DFT results

PdPt5 [Cmmm] by r²SCAN -> volume 15.4 Å³ per atom
tetragonal Cr₈Co [I4/mmm] by r²SCAN -> net moment 0.00 μB per atom